Within r2SCAN+rVV10, monoclinic (P21/c) Hf0.5Zr0.5O2 with C on 3.12% of the cation sites (stress-free, one quasi-random Zr16Hf15CO64 cell) is found to have an effective coordination number of C of 3.0, a mean bond length of C of 1.284 Å, an effective coordination number of Hf of 6.7, a mean bond length of Hf of 2.126 Å, an effective coordination number of Zr of 6.6 and a mean bond length of Zr of 2.138 Å.